Computed values

[PET-MAD-S 1.6 (machine-learned potential)] Ba2Ca3Ge (space group R-3m, no. 166): shear modulus (Hill average) = 6.19 GPa, Young's modulus (Hill average) = 16.41 GPa, elastic constant C11 = 23.10 GPa, elastic constant C12 = 14.00 GPa, elastic constant C13 = 9.62 GPa, elastic constant C33 = 28.22 GPa
[SevenNet-0 (machine-learned potential)] Ge3Si3C2 (space group Pmm2, no. 25), pressurized to 4.5 GPa (remark: doubtful: it relaxed to a cell whose proportions differ from the given one's by over 8%; without LO-TO splitting): top optical phonon = 730 cm-1
[PET-MAD-S 1.6 (machine-learned potential)] Ta3Nb5Au2 (space group Amm2, no. 38): volume = 18 Å³/atom
[GGA-PBEsol] Li4CuBr5 (space group R3m, no. 160): elastic Debye temperature = 169.2 K
[GFN1-xTB (tight binding)] Ga5As4Sb (space group Imm2), on the lattice of Al5As4Sb (remark: without LO-TO splitting): top optical phonon = 289 cm-1
[PET-OMAD-S (machine-learned potential)] vacancy-ordered double perovskite Cs2HfBr6 (space group Fm-3m), started as Fm-3m: volume = 35 Å³/atom
[PET-MAD-S 1.6 (machine-learned potential)] In5AlAs3Bi3 (space group P3m1): bulk modulus = 45 GPa
[PET-MAD-S 1.6 (machine-learned potential)] Zr2Ti3VO2 (space group Imm2, no. 44): lowest optical phonon at the zone centre (negative if imaginary) = 110.1 cm⁻¹
[r²SCAN] TiSi4C5 (space group I-4), +1.2% biaxial strain in the (001) plane: static permittivity = 13
[SevenNet-l3i5 (machine-learned potential)] Hf2CuSn (space group P4/mmm, no. 123): volume = 19 Å³/atom
[GGA-PBEsol] Sc2TiS4 (space group Cmmm, no. 65), in the unit cell of Sc2HfS4: density of states within about 0.2 eV of the Fermi level = 0.616 states/eV per atom, spin polarisation near the Fermi level = 25.04 %, largest spin moment on one atom = 0.368 μB
[r²SCAN] Ta2NiAl3 (space group P63/mmc, no. 194), pressurized to 10 GPa: change in volume = -4.837 %